Task: estimate the HSE06 (partly with r²SCAN force constants) + T-matrix and Boltzmann transport result for a Ca-for-Si substitution (CaSi) in zinc blende silicon carbide (charge +1, 3 unpaired electrons, no free-carrier scattering, 1e20 defects/cm³) (remark: the same calculation in r2SCAN missed its lab check on dopants that give free carriers; the defect's scattering is probably a little low; leaves out scattering by the defect's spin or reorientation; from a small supercell, whose images affect the defect strongly).
Answer: average inverse phonon lifetime due to defects at 2 THz 87 ns⁻¹, average inverse phonon lifetime due to defects at 3 THz 28 ns⁻¹, average inverse phonon lifetime due to defects at 4 THz 140 ns⁻¹, average inverse phonon lifetime due to defects at 6 THz 53 ns⁻¹, average inverse phonon lifetime due to defects at 8 THz 91 ns⁻¹ and average inverse phonon lifetime due to defects at 12 THz 140 ns⁻¹